Simulation summary

DFT (PBEsol) predicts that the (0001) facet of hexagonal VCo₃ (P6₃/mmc, no. 194) (18.0 Å film) (remark: doubtful) has an average distance from each atom to its closest neighbor of 2.407 Å, a z_max − z_min of the slab's atomic positions of 15.93 Å and a min. internuclear distance of 2.347 Å. DFT (PBEsol) gives a substitutional Ni impurity at the Nb site (NiNb) in rhombohedral KNbO₃ (25% Ni) (remark: doubtful: the moment doesn't fit the electron count, so bands are partly filled on this k-mesh) a total spin magnetic moment of the cell of 0.622 μB and a highest spin moment of any atom of 0.065 μB.